DFT results

compound	symmetry	system	theory	volumetric strain at a shear strain of 21% [%]	volumetric strain at a shear strain of 24.5% [%]	volumetric strain at a shear strain of 28% [%]	volumetric strain at a shear strain of 31.5% [%]	volumetric strain at a shear strain of 35% [%]	volumetric strain at a shear strain of 38.5% [%]
germanium	Fd$\bar{3}$m	ordered alloy with Sn substituting for 1 of 16 Ge atoms, neutral Ge15Sn cell of symmetry F-43m, in shear on (111) along [11-2], other stresses relaxed	DFT-r2SCAN	-0.7	-1.1	-1.8	-2.2	-3.0	-3.8